When adsorbed CH$_{2}$OH on Mo(110) with preadsorbed CH$_{2}$CHCHCH$_{2}$ at 1.8 per nm² (in-plane cell area 1.12 nm²) is calculated with RPBE//rev-vdW-DF2 (remark: the same calculation in rev-vdW-DF2 missed its lab check on clean surfaces; the layer has a lower arrangement that the search missed), the E$_{f}$ [CH$_{4}$(g)/H$_{2}$O(g)/H$_{2}$(g) reference] is 1.46 eV and the weakening of adsorption relative to the clean surface (positive if weaker) is 0.13 eV.

When SiH2CH3 adsorbed on Si-terminated tetragonal WSi2(112) precovered with 12.9 O per nm² (1.24 nm² cell) is calculated with optB88-vdW//rev-vdW-DF2 (remark: the same calculation in rev-vdW-DF2 missed its lab check on clean surfaces; the surface itself rearranges; may include a further rebuilding of the surface), the E$_{f}$ [CH$_{4}$(g)/SiH$_{4}$(g)/H$_{2}$(g) reference] is -0.21 eV.